Simulation summary

PdTl2 intermetallic (space group I4/mcm, #140), (101) face, slab thickness = 8.7 Å | r2SCAN+SOC | work function Φ 4.0 eV
Au3SbBi2, slab model of the (100) surface, thickness ≈ 14 Å, indexed as {11-20} in the underlying hexagonal cell, Sn substituted for the outermost Bi | DFT (r2SCAN) | work function Φ 4.3 eV
Ir8Co intermetallic (space group I4/mmm, #139), (100) face, slab thickness = 8.0 Å | DFT (PBEsol) | work function Φ 5.0 eV
TaAu (space group P4/mmm), (101) surface, 11.8 Å film | r2SCAN+D3(BJ) | work function Φ 4.7 eV